Simulation summary

DFT (r2SCAN) predicts that Nb4Mo3Re (Pmmm, orthorhombic) has a ρλ product along the least favorable axis of 9.51 ×10⁻¹⁶ Ω m². DFT (r2SCAN) gives Y6Ag2Zn (Immm) a ρλ product along the least favorable axis of 40.2 ×10⁻¹⁶ Ω m². DFT (r2SCAN) predicts that Pd3InAl (P21/m, monoclinic) has a ρλ product along the least favorable axis of 18.6 ×10⁻¹⁶ Ω m². DFT (r2SCAN) gives MgAgAl (Amm2) a ρλ product along the least favorable axis of 20.5 ×10⁻¹⁶ Ω m². DFT (r2SCAN) gives Mn2PdPt5 (Pbam, orthorhombic) a ρλ product along the least favorable axis of 9.61 ×10⁻¹⁶ Ω m² and a transport spin polarization P_t of 19 %. DFT (r2SCAN) gives Mg5Pt (Cmcm, orthorhombic) a ρλ product along the least favorable axis of 16.0 ×10⁻¹⁶ Ω m². DFT (r2SCAN) predicts that In5Ga4 (C2/m, monoclinic) has a ρλ product along the least favorable axis of 14.7 ×10⁻¹⁶ Ω m². DFT (r2SCAN) predicts that Mo3N2 (R-3c, rhombohedral) has a ρλ product along the least favorable axis of 11.9 ×10⁻¹⁶ Ω m². DFT (r2SCAN) predicts that CaPdZn2 (Pnma) has a ρλ product along the least favorable axis of 21.5 ×10⁻¹⁶ Ω m². DFT (r2SCAN) gives TiSe (Pnma, orthorhombic) a ρλ product along the least favorable axis of 81.4 ×10⁻¹⁶ Ω m². DFT (r2SCAN) predicts that Ag2ZnAlS4 (I-4, tetragonal) has a ρλ product along the least favorable axis of 40.9 ×10⁻¹⁶ Ω m². DFT (r2SCAN) predicts that YRh2B2 (Fddd, orthorhombic) has a ρλ product along the least favorable axis of 26.3 ×10⁻¹⁶ Ω m².